When substitutional Pb on the In site in InP (indium monophosphide) (I$\bar{4}$m2) ((001)-oriented, in-plane biaxial strain of -0.5%, 1 of 16 sites doped) is calculated with PBE+D3 (remark: doubtful: it includes the strain energy of another functional's geometry), the substitution energy E$_{sub}$ is 1.26 eV.